Simulation summary

hydroxylated α-cristobalite SiO$_2$(101) (single silanols, 4.9 OH/nm²), band of the O-H stretch of hydrogen-bonded OH bonded to Hf and Si (one mode per cell) at the reacting site after the step Ge-O-H* + HfCl4 → Ge-O-HfCl3* + HCl (earlier: GeCl4 binds at O-H and loses Cl as HCl, then H2O replaces the grafted group's Cl with OH, releasing HCl (three times)), A$_{cell}$ = 1.6 nm²; r2SCAN+rVV10 (remark: such values missed their lab check in r2SCAN+rVV10; the product may have lower forms); harmonic wavenumber: 3392 cm-1; harmonic wavenumber with D in place of H: 2472 cm-1